Formula	System	Functional	Remark	IR band intensity per simulation cell (sum over both field directions parallel to the surface) [km/mol]
α-cristobalite SiO2(101) surface with 4.9 single silanol groups per nm²	band of the rock of CH3 bonded to Al (mixed with the motion of the slab's own bonds; 3 modes per cell) at the reacting site after the step O-SiMe3* + AlMe3 → O-AlMe2* + SiMe4 (earlier: SiMe3(NMe2) binds at O-H and loses NMe2 as HNMe2), 1.6 nm² cell	PBEsol	not checked against measurements; the product may have lower forms; less sure, as it couples to atoms that were held; rough, from few k-points	27